Simulation summary

* BiAl5Ba5 in P-6m2, #187: r2SCAN electrons per atom (filled shells, Ba 5p) 6.0, band centre from the Fermi level (filled shells, Ba 5p) -14.49 eV, electrons per atom (filled shells, Al 3p) 2.7, electrons per atom (filled shells, Bi 6s) 1.8, band centre from the Fermi level (filled shells, Bi 6s) -10.57 eV, electrons per atom (filled shells, Bi 6p) 4.8
* Ca2Pd3CuSn4 in P-4m2: r2SCAN field gradient Vzz (Ca) 0.78 ×10²¹ V/m², field gradient's asymmetry (Ca) 0.26, quadrupole coupling size (Ca) 0.766 MHz, highest NQR line (Ca) 0.163 MHz, field gradient Vzz (Cu) 0.68 ×10²¹ V/m², field gradient's asymmetry (Cu) 0.00
* Ag4Mg3Y in P4/mmm, #123: r2SCAN plasma frequency 5.86 eV, rms Fermi velocity 7.86 ×10⁵ m/s, resistivity times mean free path 11.6 ×10⁻¹⁶ Ω m², lowest plasma frequency 5.68 eV, highest plasma frequency 6.21 eV, resistivity times mean free path along best axis 10.2 ×10⁻¹⁶ Ω m²
* ZrFeBr7 in Pc, #7: r2SCAN+U+rVV10 volume 35 Å³/atom
* CrFeTe4 in P2/m, #10: r2SCAN+rVV10 field gradient Vzz (Fe) 12.4 ×10²¹ V/m², field gradient's asymmetry (Fe) 0.08, field gradient Vzz (Cr) 0.64 ×10²¹ V/m², field gradient's asymmetry (Cr) 0.80, quadrupole coupling size (Cr) 2.32 MHz, highest NQR line (Cr) 1.28 MHz
* Y2LaCa3Te6 in C2/m, #12: r2SCAN+rVV10 volume 31 Å³/atom
* Ir9Sc2Sr in R-3m, #166: r2SCAN interband ε2 (0.5 eV) 108, interband ε2 (0.75 eV) 64, interband ε2 (1 eV) 61, interband ε2 (1.25 eV) 53, interband ε2 (1.5 eV) 44, interband ε2 (2 eV) 30
* Ho4NiB14 in P4/mnc: r2SCAN electrons per atom (filled shells, Ho 5d) 2.0, band centre from the Fermi level (filled shells, Ho 5d) -3.98 eV, electrons per atom (filled shells, Ni 3d) 8.7, band centre from the Fermi level (filled shells, Ni 3d) -3.04 eV, electrons per atom (filled shells, B 2p) 2.5, band centre from the Fermi level (filled shells, B 2p) -4.79 eV
* TiY4Si2O9F6 in Cmcm, #63: r2SCAN mean Bader basin volume (Y) 12.1 Å³, mean Bader basin volume (Ti) 6.7 Å³, mean Bader basin volume (Si) 2.8 Å³, mean Bader basin volume (O) 14.6 Å³, mean Bader basin volume (F) 14.3 Å³
* Zn2Ir4ZrMg in P4/mmm, #123: r2SCAN states at the Fermi level 0.32 per eV per atom
* Ga4Cu2PdCa in R-3m, #166: r2SCAN field gradient Vzz (Ca) -0.20 ×10²¹ V/m², field gradient's asymmetry (Ca) 0.00, quadrupole coupling size (Ca) 0.200 MHz, highest NQR line (Ca) 0.043 MHz, field gradient Vzz (Pd) -2.82 ×10²¹ V/m², field gradient's asymmetry (Pd) 0.00
* La2NiO3F2 in Cccm: r2SCAN+U mean Bader charge (La) 2.17 e, mean Bader charge (Ni) 1.32 e, mean Bader charge (O) -1.33 e, mean Bader charge (F) -0.83 e
* Cu11Sb3 in Amm2, #38: r2SCAN elastic constant (C11) 191 GPa, elastic constant (C12) 102 GPa, elastic constant (C13) 107 GPa, elastic constant (C22) 165 GPa, elastic constant (C23) 90.1 GPa, elastic constant (C33) 134 GPa
* Ca(SH)2 in P-3m1: r2SCAN+rVV10 mean Bader basin volume (Ca) 13.9 Å³, mean Bader basin volume (H) 6.6 Å³, mean Bader basin volume (S) 33.7 Å³
* GaFeMn2O6 in P1, #1: r2SCAN+U mean Bader basin volume (Mn) 7.9 Å³, mean Bader basin volume (Fe) 7.9 Å³, mean Bader basin volume (Ga) 7.3 Å³, mean Bader basin volume (O) 11.8 Å³
* CoMgYLa2 in P4/mmm, #123: r2SCAN mean interband ε2 from 800 to 2500 nm 41
* orthorhombic CaSiN2: r2SCAN mean Bader charge (Ca) 1.49 e, mean Bader charge (Si) 3.16 e, mean Bader charge (N) -2.32 e
* Cu2MgCaSi2 in P-3m1, #164: r2SCAN permittivity at 633 nm (ε1) 1.2, permittivity at 633 nm (ε2) 6.9
* Fe5Si3O12 in Cc, #9: r2SCAN+U bulk modulus 163 GPa
* AlBiSr2O6 in I4/m, #87: r2SCAN distance to the next valence band 0.00 eV
* Ga4Co3Fe in P4/mmm, #123: r2SCAN shear modulus 84.4 GPa, Young's modulus 215 GPa, Poisson ratio 0.28, density 8.88 g/cm³, hydrostatic bulk modulus 159 GPa, universal anisotropy index 0.39
* Cu6Pt5Pd in P2/m, #10: r2SCAN theoretical band gap with spin-orbit coupling 0.00 eV
* Ti3ZnNa2O8 in R3m, #160: HSE06 theoretical least direct gap 4.25 eV, theoretical band gap with spin-orbit coupling 4.24 eV
* InZnF3 in Pm-3m, #221: r2SCAN shear modulus 30.8 GPa, Young's modulus 82.5 GPa, Poisson ratio 0.34, density 5.65 g/cm³, hydrostatic bulk modulus 85.8 GPa, universal anisotropy index 0.00
* OsAg3Na2O6 in C2/m, #12: r2SCAN electron density of states mass 2.8 m_e, effective density of conduction states at 300 K 1.2e+20 per cm³, distance to the next conduction band of its spin 0.01 eV, hole mass 0.92 m_e, hole density of states mass 2.7 m_e, effective density of valence states at 300 K 1.1e+20 per cm³
* CsRbMnCl4 in P21/m: r2SCAN+U+rVV10 shifted to the HSE06 gap refractive index at 589 nm (along b) 1.66, refractive index at 589 nm (at 46° from a) 1.66, refractive index at 589 nm (at 24° from c) 1.67
* Y6Ag16Al7 in Fm-3m: r2SCAN absorption of a small sphere in water (400 to 700 nm) 26 μm²/μm³, absorption of a small sphere in water (700 to 1350 nm) 4.4 μm²/μm³
* K2SrZrTe4 in P2/m: r2SCAN+rVV10 shifted to the HSE06 gap refractive index at 589 nm (at 30° from c) 3.20, refractive index at 589 nm (along b) 3.90, refractive index at 589 nm (at 13° from a) 4.05
* KNa2At3 in I4/mmm: r2SCAN+rVV10 mean Bader basin volume (K) 21.3 Å³, mean Bader basin volume (Na) 11.3 Å³, mean Bader basin volume (At) 64.5 Å³
* RbAgPb2Br6 in R3: r2SCAN+rVV10 energy above hull 76 meV/atom, cohesive energy 2.98 eV/atom, density 5.15 g/cm³, formation energy with spin-orbit coupling -1.013 eV/atom
* YFe2Al2C in P4/mmm: r2SCAN states at the Fermi level per eV per atom of its element (Y 4d) 0.58, states at the Fermi level per eV per atom of its element (Fe 3d) 0.57, states at the Fermi level per eV per atom of its element (Al 3p) 0.20, states at the Fermi level per eV per atom of its element (C 2p) 0.098
* FrNdSe2 in R-3m: HSE06 (remark: 4f levels left out) theoretical least direct gap 3.07 eV, theoretical band gap with spin-orbit coupling 2.39 eV, theoretical least direct gap with spin-orbit coupling 2.87 eV